Calculated properties

Task: estimate the DFT (r2SCAN) result for orthorhombic CNY₄ (No. 74).
Answer: net moment 0.0 μB/atom

Q: What does DFT (r2SCAN) give for tetragonal FeNaS₂ (No. 122)?
A: The net moment is 0.0 μB/atom.

Q: What does r2SCAN+rVV10 give for rhombohedral In₂MoS₂Sn (No. 166)?
A: The net moment is 0.0 μB/atom.

Task: estimate the DFT (r2SCAN) result for tetragonal B₂BaOs₂ (No. 139).
Answer: net moment 0.0 μB/atom

Q: What does DFT-PBEsol give for monoclinic KSc₃Te₆Tl (No. 5)?
A: The net moment is 0.0 μB/atom.

Task: estimate the HSEsol result for MgSnAsP (I212121).
Answer: net moment 0.0 μB/atom

Q: What does DFT-PBEsol give for rhombohedral Ge₂La₂Te (No. 166)?
A: The net moment is 0.0 μB/atom.

Task: estimate the DFT (r2SCAN) result for tetragonal Al₂AsCuSe₂ (No. 119).
Answer: net moment 0.0 μB/atom

Task: estimate the DFT (r2SCAN) result for tetragonal Ag₂FeMn₂ (No. 129).
Answer: net moment 0.0 μB/atom

Q: What does DFT (r2SCAN) give for tetragonal Na₂S₄SnZn (No. 121)?
A: The net moment is 0.0 μB/atom.

Q: What does r2SCAN+rVV10 give for chalcopyrite MgSnAs2 (I-42d)?
A: The net moment is 0.0 μB/atom.

Task: estimate the DFT (r2SCAN) result for triclinic B₉Cd₂N₉ (No. 2).
Answer: net moment 0.0 μB/atom

Q: What does r2SCAN+D4 give for trigonal C₂ScY₂ (No. 164)?
A: The net moment is 0.0 μB/atom.

Task: estimate the r2SCAN+rVV10 result for orthorhombic Al₃GaSb₈Te₁₀Zn₁₂ (No. 18).
Answer: net moment 0.0 μB/atom

Task: estimate the hybrid DFT (HSE06) result for cubic CdIn₂S₄ (No. 227).
Answer: net moment 0.0 μB/atom

Q: What does hybrid DFT (HSE06) give for hexagonal AlIrO₃ (No. 194)?
A: The net moment is 0.0 μB/atom.

Task: estimate the DFT (r2SCAN) result for orthorhombic GaI₆K₃ (No. 36).
Answer: net moment 0.0 μB/atom

Task: estimate the r2SCAN+rVV10 result for tetragonal Bi₂SnSr (No. 122).
Answer: net moment 0.0 μB/atom

Q: What does DFT (r2SCAN) give for tetragonal Ag₄AsClSe₄ (No. 85)?
A: The net moment is 0.0 μB/atom.

Task: estimate the r2SCAN+U result for tetragonal BaNiO₂ (No. 129).
Answer: net moment 0.0 μB/atom

Task: estimate the HSEsol result for cubic BaZrO3 (Pm-3m).
Answer: net moment 0.0 μB/atom

Task: estimate the DFT (r2SCAN) result for Be4GeSiSe4 (R3m).
Answer: net moment 0.0 μB/atom

Q: What does DFT (r2SCAN) give for monoclinic AsO₃Y (No. 14)?
A: The net moment is 0.0 μB/atom.

Task: estimate the r2SCAN+rVV10 result for trigonal ordered SnSb₀.₅As₁.₅ (No. 164).
Answer: net moment 0.0 μB/atom

Task: estimate the hybrid DFT (HSE06) result for monoclinic Ag₇NbS₆ (No. 7).
Answer: net moment 0.0 μB/atom

Q: What does hybrid DFT (HSE06) give for tetragonal BeBr₂Se₂Zn₂ (No. 113)?
A: The net moment is 0.0 μB/atom.

Q: What does r2SCAN+rVV10 give for monoclinic AgAs₂AuTe₂ (No. 5)?
A: The net moment is 0.0 μB/atom.

Task: estimate the r2SCAN+rVV10 result for orthorhombic S₃ScTh (No. 63).
Answer: net moment 0.0 μB/atom

Task: estimate the r2SCAN+rVV10 result for tetragonal ordered CdSe₀.₂₅S₀.₇₅ (No. 121).
Answer: net moment 0.0 μB/atom

Q: What does r2SCAN+rVV10 give for 2H-AlCuO₂ (No. 194)?
A: The net moment is 0.0 μB/atom.

Q: What does DFT (r2SCAN) give for rhombohedral NaO₃Te (No. 146)?
A: The net moment is 0.0 μB/atom.

Q: What does r2SCANh give for triclinic NbO₇Sb₃ (No. 2)?
A: The net moment is 0.0 μB/atom.